First-principles data

| Compound | Symmetry | System | Functional | Remark | Base-10 logarithm of the number of vacancies per host atom needed to bind half of the fluorine atoms at 100 °C | Base-10 logarithm of the number of vacancies per host atom needed to bind half of the fluorine atoms at 400 °C | Base-10 logarithm of the number of vacancies per host atom needed to bind half of the fluorine atoms at 800 °C |
|---|---|---|---|---|---|---|---|
| cubic RuTi | Pm$\bar{3}$m | V_Ti–F complex | RPBE on rescaled r2SCAN geometries | not checked against measurements | -30.2 | -17.1 | -11.0 |
| orthorhombic MoN (molybdenum mononitride) | Pnma | V_N–F complex | r2SCAN+rVV10 on rescaled r2SCAN geometries | not checked against measurements | -52.2 | -29.3 | -18.7 |
| hexagonal Ti$_2$AlC | P6$_3$/mmc | V_Ti–F complex | r2SCAN+rVV10 on rescaled r2SCAN geometries | not checked against measurements; the lone vacancy reconstructs, with one Al atom moved from its own site to a site of Ti | -25.9 | -14.4 | -9.1 |